a-InGaZnO₄ (cooling rate 270 K/ps), O atom (neighbours Ga at 2.04 Å (which has 5 O), In at 2.08 Å (5 O), Zn at 2.17 Å (5 O), In at 2.21 Å (5 O); 3.84 Å from the defect) at an O vacancy holding one H (charge +1; as H on metal; the missing O was bonded to 2 In and 1 Ga; nearest metals Ga at 1.9 Å, In at 2.3 Å, In at 2.6 Å, Zn at 2.8 Å and In at 3.1 Å) by LAK ΔSCF on r2SCAN geometries (remark: not checked against measurements; a learned potential made the glass; without the cell's charged background, about 0.2 eV higher per unit of positive charge) → O 1s XPS binding energy shift vs. the mean over O atoms in the defect-free film -0.03 eV